Simulation summary

With LDA, we obtain for SbNi2GaO6 (R3) a volume per atom of 10 Å³/atom.

Calculations on Co<sub>6</sub>CdCu<sub>2</sub>Si<sub>3</sub> (Cmmm) with HISS yield a calculated energy band gap of 0.0 eV.

With HSE06, we obtain for AgBC<sub>4</sub>As<sub>4</sub> (P-43m) a calculated energy band gap of 3.5 eV.

Calculations on ScCoC (P4<sub>2</sub>/mmc) (antiferromagnetic order between adjacent (110) planes) with LDA (remark: doubtful: it includes the strain energy of another functional's geometry) yield an energy relative to the ferromagnetically initialized state of 8.32 meV per Co atom.